First-principles data

Formula; Space group; Case; Method; Result
AlIn5N6; P3m1, No. 156; carbon incorporated on the nitrogen sublattice (site 1 of 6), 1 of 18 replaced; r²SCAN; computed energy of the lowest unoccupied state relative to the highest occupied state 0.000 eV
BaPd2CTe; Pmm2; neutral Te vacancy, 30-atom cell, from the pure elements; PET-OMat-S (machine-learned potential); formation energy 0.49 eV